DFT results

Compound, System, Functional, Remark, Result
a-InGaZnO (In:Ga:Zn = 1:4:1), "O atom (neighbours Ga at 1.82 Å (which has 4 O), Ga at 1.87 Å (4 O), Ga at 2.19 Å (5 O); 2.62 Å from the defect) at an O vacancy (charge +2; the missing O was bonded to 2 Ga and 1 Zn; nearest metals Ga at 1.6 Å, Ga at 2.4 Å, Zn at 2.7 Å, Ga at 3.0 Å and Ga at 3.5 Å), 1 eV broadening, energy scale calibrated to ZnO's measured peak", r2SCAN with a full core hole, such values missed their lab check; a learned potential made the glass; includes a lasting rearrangement of the glass, "oxygen K-edge photoabsorption onset (defined by σ reaching 0.25 Mb) 532.37 eV; center of mass of the O K-edge XAS spectrum between 528 and 548 eV 538.59 eV; O K-edge XANES peak energy (peak 1 of 3) 533.9 eV; O K-edge absorption peak energy (2nd of 3 peaks) 536.1 eV; E_peak (O K-edge absorption, peak 3 of 3) 539.8 eV"
amorphous oxide of In and Zn in the atomic ratio 2:1, "O atom (neighbours In at 2.14 Å (which has 6 O), In at 2.14 Å (6 O), In at 2.16 Å (6 O), In at 2.26 Å (6 O)), defect-free, quenched sample 8, 1 eV broadening, energy scale calibrated to ZnO's measured peak", r2SCAN with a full core hole, such values missed their lab check; a learned potential made the glass, oxygen K-edge photoabsorption onset (defined by σ reaching 0.25 Mb) 531.65 eV; center of mass of the O K-edge XAS spectrum between 528 and 548 eV 538.25 eV; O K-edge XANES peak energy (peak 1 of 2) 533.4 eV; O K-edge absorption peak energy (2nd of 2 peaks) 539.0 eV